Calculated properties

solid Rh(hfac)3 (molecular solid, space group: P21/c, formula units per primitive cell: 4, packing: hypothetical, from the Cr analog) was studied in rev-vdW-DF2 (remark: this method missed its lab check on differences between like compounds; this functional's sublimation energies depend on the pseudopotentials), where its ΔE_sub (static, no vibrations) equals 121.1 kJ mol⁻¹, its enthalpy of sublimation at 298 K, estimated as the static sublimation energy minus 2RT equals 116.2 kJ mol⁻¹, its negative of the intermolecular contribution to the lattice energy (−U_inter) equals 127.6 kJ mol⁻¹ and its energy of the gas-phase optimised molecule relative to the isolated molecule in its crystal conformation equals -6.4 kJ mol⁻¹.
the sublimation Rh2(cod)2Cl2(s) → Rh2(cod)2Cl2(g) (4 formula units per primitive cell of the P21/c molecular crystal) was studied in rev-vdW-DF2 (remark: this method missed its lab check on differences between like compounds; this functional's sublimation energies depend on the pseudopotentials), where its ΔE_sub (static, no vibrations) equals 135.0 kJ mol⁻¹, its enthalpy of sublimation at 298 K, estimated as the static sublimation energy minus 2RT equals 130.0 kJ mol⁻¹, its negative of the intermolecular contribution to the lattice energy (−U_inter) equals 152.9 kJ mol⁻¹ and its energy of the gas-phase optimised molecule relative to the isolated molecule in its crystal conformation equals -17.9 kJ mol⁻¹.
solid Ni(tmeda)(acac)2 (molecular crystal, space group Pc, 2 formula units per primitive cell) was studied in r2SCAN-D4//rev-vdW-DF2 (remark: the same calculation in rev-vdW-DF2 missed its lab check on differences between like compounds), where its ΔE_sub (static, no vibrations) equals 112.1 kJ mol⁻¹, its enthalpy of sublimation at 298 K, estimated as the static sublimation energy minus 2RT equals 107.2 kJ mol⁻¹ and its static sublimation energy (D4 dispersion term only) equals 77.3 kJ mol⁻¹.
solid C12H28GeO4 (SMILES CC(C)[O][Ge]([O]C(C)C)([O]C(C)C)[O]C(C)C) (2 formula units per primitive cell of the I41/a molecular crystal) was studied in rev-vdW-DF2 (remark: this method missed its lab check on differences between like compounds; this functional's sublimation energies depend on the pseudopotentials), where its ΔE_sub (static, no vibrations) equals 106.4 kJ mol⁻¹, its enthalpy of sublimation at 298 K equals 102.2 kJ mol⁻¹, its negative of the intermolecular contribution to the lattice energy (−U_inter) equals 113.9 kJ mol⁻¹ and its energy of the gas-phase optimised molecule relative to the isolated molecule in its crystal conformation equals -7.6 kJ mol⁻¹.
Within r2SCAN-D4//rev-vdW-DF2, the sublimation Os2(C5HF6N2)2(CO)6(s) → Os2(C5HF6N2)2(CO)6(g) (C5HF6N2 has SMILES FC(F)(F)c1cc(C(F)(F)F)[n-]n1) (2 formula units per primitive cell of the P-421m molecular crystal) (remark: the same calculation in rev-vdW-DF2 missed its lab check on differences between like compounds) is found to have a ΔE_sub (static, no vibrations) of 125.4 kJ mol⁻¹, an enthalpy of sublimation at 298 K of 120.6 kJ mol⁻¹ and a static sublimation energy (D4 dispersion term only) of 84.6 kJ mol⁻¹.
the sublimation 1/2 Al2(NHtBu)2Cl4(s) → AlC4Cl2H10N(g) (molecular crystal, space group P21/c, 2 formula units per primitive cell, hypothetical packing copied from the Ga analogue) was studied in r2SCAN+rVV10//rev-vdW-DF2 (remark: the same calculation in rev-vdW-DF2 missed its lab check on differences between like compounds), where its ΔE_sub (static, no vibrations) equals 209.6 kJ mol⁻¹ and its enthalpy of sublimation at 298 K equals 203.5 kJ mol⁻¹.
Within r2SCAN-D4//rev-vdW-DF2, solid Hf(C9H27Si4)(NMe2)3 (C9H27Si4 has SMILES C[Si](C)(C)[Si-]([Si](C)(C)C)[Si](C)(C)C) (2 formula units per primitive cell of the R3c molecular crystal) (remark: the same calculation in rev-vdW-DF2 missed its lab check on differences between like compounds) is found to have a ΔE_sub (static, no vibrations) of 120.7 kJ mol⁻¹, an enthalpy of sublimation at 298 K of 117.5 kJ mol⁻¹ and a static sublimation energy (D4 dispersion term only) of 83.5 kJ mol⁻¹.
solid Ga(C7H9O2)3 (C7H9O2 has SMILES CC(=O)C1=C([O-])CCC1) (molecular solid, space group: P21/c, formula units per primitive cell: 4, packing: hypothetical, from the Al analog) was studied in r2SCAN-D4//rev-vdW-DF2 (remark: the same calculation in rev-vdW-DF2 missed its lab check on differences between like compounds), where its ΔE_sub (static, no vibrations) equals 175.0 kJ mol⁻¹, its enthalpy of sublimation at 298 K, estimated as the static sublimation energy minus 2RT equals 170.1 kJ mol⁻¹ and its static sublimation energy (D4 dispersion term only) equals 106.9 kJ mol⁻¹.
the sublimation 1/2 Al2(C5H10N)2H4(s) → AlC5H12N(g) (C5H10N has SMILES C1CC[N-]CC1) (2 formula units per primitive cell of the P21/c molecular crystal) was studied in PBE0-D4//rev-vdW-DF2 (remark: the same calculation in rev-vdW-DF2 missed its lab check on differences between like compounds), where its ΔE_sub (static, no vibrations) equals 172.8 kJ mol⁻¹ and its enthalpy of sublimation at 298 K equals 166.4 kJ mol⁻¹.
solid Ru(C5H4F)2 (C5H4F has SMILES Fc1cc[cH-]c1) (molecular crystal, space group P21/c, 4 formula units per primitive cell, hypothetical packing copied from the Fe analogue) was studied in rev-vdW-DF2 (remark: this method missed its lab check on differences between like compounds; this functional's sublimation energies depend on the pseudopotentials), where its ΔE_sub (static, no vibrations) equals 97.4 kJ mol⁻¹, its enthalpy of sublimation at 298 K equals 91.6 kJ mol⁻¹, its negative of the intermolecular contribution to the lattice energy (−U_inter) equals 100.4 kJ mol⁻¹ and its energy of the gas-phase optimised molecule relative to the isolated molecule in its crystal conformation equals -3.0 kJ mol⁻¹.
Within PBE0-D4//rev-vdW-DF2, the solid phase of Sc(C5H5)3 (molecular crystal, space group P212121, 4 formula units per primitive cell, hypothetical packing copied from the Yb analogue) (remark: the same calculation in rev-vdW-DF2 missed its lab check on differences between like compounds) is found to have a ΔE_sub (static, no vibrations) of 103.0 kJ mol⁻¹, an enthalpy of sublimation at 298 K of 97.6 kJ mol⁻¹ and a static sublimation energy (D4 dispersion term only) of 104.8 kJ mol⁻¹.
Within rev-vdW-DF2, solid Ga(C11H13N2O)(Me)2 (C11H13N2O has SMILES CC([O-])=CC(C)=NCc1ccccn1) (molecular crystal, space group Pnma, 4 formula units per primitive cell, hypothetical packing copied from the Al analogue) (remark: this method missed its lab check on differences between like compounds; this functional's sublimation energies depend on the pseudopotentials) is found to have a ΔE_sub (static, no vibrations) of 111.1 kJ mol⁻¹, an enthalpy of sublimation at 298 K, estimated as the static sublimation energy minus 2RT of 106.2 kJ mol⁻¹, a negative of the intermolecular contribution to the lattice energy (−U_inter) of 128.3 kJ mol⁻¹ and an energy of the gas-phase optimised molecule relative to the isolated molecule in its crystal conformation of -17.2 kJ mol⁻¹.
solid Cu(C7H11N2)(C6H12) (C7H11N2 has SMILES CC([NH-])=CC1=NCCC1, C6H12 has SMILES C=CC(C)(C)C) (molecular lattice, space group P212121, primitive-cell Z = 4) was studied in r2SCAN-D4//rev-vdW-DF2 (remark: the same calculation in rev-vdW-DF2 missed its lab check on differences between like compounds), where its ΔE_sub (static, no vibrations) equals 105.4 kJ mol⁻¹, its enthalpy of sublimation at 298 K, estimated as the static sublimation energy minus 2RT equals 100.5 kJ mol⁻¹ and its static sublimation energy (D4 dispersion term only) equals 68.7 kJ mol⁻¹.
solid Mo(C5H5)(allyl)(CO)2 (molecular crystal (hypothetical), prototype: Cr analogue, space group: P21/c, f.u. per primitive cell: 8, disorder: approximated by an ordered model) was studied in PBE0-D4//rev-vdW-DF2 (remark: the same calculation in rev-vdW-DF2 missed its lab check on differences between like compounds), where its ΔE_sub (static, no vibrations) equals 85.3 kJ mol⁻¹, its enthalpy of sublimation at 298 K, estimated as the static sublimation energy minus 2RT equals 80.4 kJ mol⁻¹ and its static sublimation energy (D4 dispersion term only) equals 84.5 kJ mol⁻¹.
the sublimation of crystalline HfCl4 as intact molecules (infinite chains, sp. gr. P2/c, primitive cell containing 2 f.u.) was studied in r2SCAN-D4//rev-vdW-DF2 (remark: the same calculation in rev-vdW-DF2 missed its lab check on differences between like compounds), where its ΔE_sub (static, no vibrations) equals 90.0 kJ mol⁻¹, its enthalpy of sublimation at 298 K equals 85.1 kJ mol⁻¹ and its static sublimation energy (D4 dispersion term only) equals 28.8 kJ mol⁻¹.
solid Zr(C13H21)(Me)3 (C13H21 has SMILES CC(C)(C)c1cc[c-](C(C)(C)C)c1) (molecular solid, space group: P21/c, formula units per primitive cell: 4, packing: hypothetical, from the Hf analog) was studied in r2SCAN+rVV10//rev-vdW-DF2 (remark: the same calculation in rev-vdW-DF2 missed its lab check on differences between like compounds), where its ΔE_sub (static, no vibrations) equals 102.2 kJ mol⁻¹ and its enthalpy of sublimation at 298 K, estimated as the static sublimation energy minus 2RT equals 97.3 kJ mol⁻¹.
Within r2SCAN+rVV10//rev-vdW-DF2, solid Y(C8H17N2)3 (C8H17N2 has SMILES CC[N-]C(C)=NC(C)(C)C) (molecular solid, space group: P21/c, formula units per primitive cell: 4, packing: hypothetical, from the Gd analog) (remark: the same calculation in rev-vdW-DF2 missed its lab check on differences between like compounds) is found to have a ΔE_sub (static, no vibrations) of 160.9 kJ mol⁻¹ and an enthalpy of sublimation at 298 K, estimated as the static sublimation energy minus 2RT of 155.9 kJ mol⁻¹.
Within r2SCAN+rVV10//rev-vdW-DF2, solid Cu(C5H2F7N2)2 (C5H2F7N2 has SMILES N=C(C(F)=C([NH-])C(F)(F)F)C(F)(F)F) (2 formula units per primitive cell of the P21/c molecular crystal) (remark: the same calculation in rev-vdW-DF2 missed its lab check on differences between like compounds) is found to have a ΔE_sub (static, no vibrations) of 159.9 kJ mol⁻¹ and an enthalpy of sublimation at 298 K of 155.7 kJ mol⁻¹.
solid Ga(C9H15N2)(Me)2 (C9H15N2 has SMILES CC(C)(C)NCc1ccc[n-]1) (molecular solid, space group: P21/c, formula units per primitive cell: 4, packing: hypothetical, from the Al analog) was studied in PBE0-D4//rev-vdW-DF2 (remark: the same calculation in rev-vdW-DF2 missed its lab check on differences between like compounds), where its ΔE_sub (static, no vibrations) equals 112.9 kJ mol⁻¹, its enthalpy of sublimation at 298 K, estimated as the static sublimation energy minus 2RT equals 107.9 kJ mol⁻¹ and its static sublimation energy (D4 dispersion term only) equals 97.8 kJ mol⁻¹.
Within r2SCAN+rVV10//rev-vdW-DF2, solid Nb(NtBu)(NMe2)3 (ordered representation of a disordered molecular crystal, in space group R-3, primitive cell containing 2 formula units) (remark: the same calculation in rev-vdW-DF2 missed its lab check on differences between like compounds) is found to have a ΔE_sub (static, no vibrations) of 105.6 kJ mol⁻¹ and an enthalpy of sublimation at 298 K of 101.3 kJ mol⁻¹.
Within r2SCAN+rVV10//rev-vdW-DF2, the sublimation 1/2 Ga2(tBu)2(NEtMe)2Cl2(s) → GaC7ClH17N(g) (molecular crystal, space group P-421c, 4 formula units per primitive cell, hypothetical packing copied from the Al analogue) (remark: the same calculation in rev-vdW-DF2 missed its lab check on differences between like compounds) is found to have a ΔE_sub (static, no vibrations) of 171.2 kJ mol⁻¹ and an enthalpy of sublimation at 298 K, estimated as the static sublimation energy minus 2RT of 166.3 kJ mol⁻¹.
solid Hf(C5H5)2(CH3Se)2 (CH3Se has SMILES C[Se-]) (molecular lattice, space group P41212, primitive-cell Z = 4) was studied in rev-vdW-DF2 (remark: this method missed its lab check on differences between like compounds; this functional's sublimation energies depend on the pseudopotentials), where its ΔE_sub (static, no vibrations) equals 127.5 kJ mol⁻¹, its enthalpy of sublimation at 298 K equals 123.1 kJ mol⁻¹, its negative of the intermolecular contribution to the lattice energy (−U_inter) equals 130.7 kJ mol⁻¹ and its energy of the gas-phase optimised molecule relative to the isolated molecule in its crystal conformation equals -3.2 kJ mol⁻¹.
Within r2SCAN-D4//rev-vdW-DF2, solid Sn(dmae)2 (molecular crystal, space group Aea2, 2 formula units per primitive cell) (remark: the same calculation in rev-vdW-DF2 missed its lab check on differences between like compounds) is found to have a ΔE_sub (static, no vibrations) of 90.7 kJ mol⁻¹, an enthalpy of sublimation at 298 K of 86.1 kJ mol⁻¹ and a static sublimation energy (D4 dispersion term only) of 53.7 kJ mol⁻¹.
solid Co(C12H13)2 (C12H13 has SMILES Cc1cc2c(C)ccc(C)[c-]2c1) (molecular crystal, sp. gr. P-1, Z(primitive) = 1) was studied in r2SCAN-D4//rev-vdW-DF2 (remark: the same calculation in rev-vdW-DF2 missed its lab check on differences between like compounds), where its ΔE_sub (static, no vibrations) equals 113.7 kJ mol⁻¹, its enthalpy of sublimation at 298 K, estimated as the static sublimation energy minus 2RT equals 108.8 kJ mol⁻¹ and its static sublimation energy (D4 dispersion term only) equals 79.4 kJ mol⁻¹.